CdI2-type platinum dioxide, Br at the O position, 1 in 18 / DFT-LDA (remark: doubtful: it includes the strain energy of another functional's geometry) / substitutional energy: 2.42 eV
LiMg7 intermetallic (Im-3m) / DFT (PBE) / bulk modulus: 32 GPa